DFT results

Crystal & Case & Functional & Remark & Formation energy from the neutral site as built (charge +1) [eV] \\
\hline
regular Ge-Ge bond near the Ge(001)/GeO$_2$ interface (nitrided GeO$_2$) & 1.1 Å into the Ge from interface 2, at a site bonded to 3 Ge + 1 N, Fermi level at the VBM of Ge & hybrid DFT (HSE06) & one site in one model; its rebonding leaves an atom further out short of a bond; not checked against measurements & 1.27 \\